DFT results

- Nd(HF)(BF4)2F in P21/m: r2SCAN meta-GGA formation energy -3.27 eV per atom
- C2 N4 Ti1 in Pbcn, (001) face: r2SCAN+rVV10 surface formation energy 0.53 J/m²
- Ca1 N2 O1 Zr2 in P4/nmm: r2SCAN meta-GGA compression modulus 193 GPa
- Al4 Co25 in I-43m: r2SCAN meta-GGA magnetic moment per atom 1.48 μB/atom
- Ag1 Cd1 I3 in R-3: HSE06 hybrid DFT average volume per atom 38.7 A^3/atom
- Ag1 At1 Mg26 Se26 in Cm: HSEsol calculated band-gap energy 2.66 eV
- Al1 Fe1 in R-3m: r2SCAN meta-GGA signed spin polarisation of the current (majority +, minority −) 79 %, smallest unscreened plasma frequency for any polarisation direction 3.26 eV, ω<sub>p</sub> (maximum over directions) 3.29 eV, resistivity × mean free path (ρλ) 22.5 10⁻¹⁶ Ω m², ρλ along the best axis 19.7 10⁻¹⁶ Ω m², highest ρλ among the transport axes 24.3 10⁻¹⁶ Ω m²
- Ta3Re2C in P4132: r2SCAN meta-GGA compression modulus 300 GPa
- LiAlTe2 in I-42d: r2SCAN+rVV10 shear modulus μ 14 GPa, E 37 GPa
- Bi1 Mg1 Nb1 O6 in P-42<sub>1</sub>m: r2SCAN meta-GGA formation energy -2.16 eV per atom
- CuBeAlO3 in R-3m: r2SCAN meta-GGA shear modulus μ 106 GPa, E 270 GPa
- Hf1 Ni3 in P6<sub>3</sub>/mmc, (0001) face, non-spin-polarized: r2SCAN meta-GGA surface formation energy 2.29 J/m²
- V3CrRe5Al in I4/mmm, (100) surface, no spin: r2SCAN meta-GGA surface formation energy 3.23 J/m²
- N16 Sc1 Zr11 in P-4: r2SCAN meta-GGA crystallographic density D<sub>x</sub> 6.83 g/cm3, E<sub>compound</sub> − E<sub>competing</sub> phases 106 meV/atom, cohesion energy 6.82 eV per atom, density of states at the Fermi energy 0.16 per eV per atom
- Ag2CdGeS4 in Pmn21, (010) surface: the study of adsorption in HSE06 (starting from r2SCAN's structures) CO adsorption energy (HSE06) -0.24 eV
- Br32 Ca16 Cs15 I16 Ni1 in Cm: r2SCAN0 calculated band-gap energy 4.38 eV
- ZnGaIO6 in P321: HSE06 hybrid DFT calculated smallest direct band-gap energy E<sub>g</sub>,dir 3.55 eV, calculated SOC-corrected band gap 3.55 eV
- Bi2 Na3 O6 in P2/c: r2SCAN meta-GGA crystallographic density D<sub>x</sub> 6.04 g/cm3, cohesion energy 3.64 eV per atom
- C9 Hf2 K1 Ta7 in P4/mmm: r2SCAN meta-GGA average volume per atom 12.8 A^3/atom
- Al1 O20 Ti5 W1 Zr3 in P1: r2SCAN meta-GGA magnetic moment per atom 0.00 μB/atom
- Mn1 N3 Ni8 Zn3 in P4/mmm: r2SCAN meta-GGA average volume per atom 10.5 A^3/atom
- Li2Sn2TeSe2 in R-3m: r2SCAN+rVV10 crystallographic density D<sub>x</sub> 5.13 g/cm3, E<sub>compound</sub> − E<sub>competing</sub> phases 61 meV/atom, cohesion energy 3.35 eV per atom
- Cu1 K1 Te1 in P2<sub>1</sub>3: DFT (PBEsol) formation energy -0.48 eV per atom
- perovskite RbUO<sub>3</sub>: HSE06 hybrid DFT calculated smallest direct band-gap energy E<sub>g</sub>,dir 3.76 eV